DFT results

- V3Cr2W7 (No. 71), +2.4% biaxial strain in the (100) plane: DFT (PBEsol) calculated band gap E_g 0.00 eV
- LiKSO4 (No. 82), on the lattice of LiAgSO4: hybrid DFT (HSE06) calculated band gap E_g 7.67 eV
- Ca3YLu2Ni6 (No. 65), on the lattice of Ca3YLu2Rh6: DFT (PBEsol) calculated band gap E_g 0.00 eV
- MgCO3 (P321), -1% uniaxial strain along [0001]: B1WC calculated band gap E_g 6.64 eV
- FeCo4Pd (No. 156), on the lattice of FeCo4Ni: hybrid DFT (HSE06) calculated band gap E_g 0.00 eV
- Co3Si (No. 221), +1.5% biaxial strain in the (111) plane, other dimensions held: hybrid DFT (HSE06) calculated band gap E_g 0.00 eV [measured: unstrained Co3Si (phase not stated): band gap 0 eV (metallic, no gap)]
- Al5P2As3 (No. 119), on the lattice of Ga5P2As3: hybrid DFT (HSE06) calculated band gap E_g 2.13 eV
- MgCd2Bi2 (No. 164): sX-LDA calculated band gap E_g 0.00 eV
- Cr2Mn (No. 63), +1.6% biaxial strain in the (010) plane, other dimensions held: DFT (r2SCAN) calculated band gap E_g 0.00 eV
- monoclinic HfO2 (P21/c), +3% uniaxial strain along [001]: DFT-LDA calculated band gap E_g 4.01 eV [measured: unstrained HfO2 (monoclinic, P21/c): band gap 5.8 eV]
- CrB-type NiB, +4.5% shear strain between [100] and [010]: hybrid DFT (HSE06) calculated band gap E_g 0.00 eV [measured: unstrained NiB (Cmcm): band gap 0 eV (metallic, no gap)]
- ZnGa4P4S (No. 160), on the lattice of CdGa4P4S: DFT (PBEsol) calculated band gap E_g 1.27 eV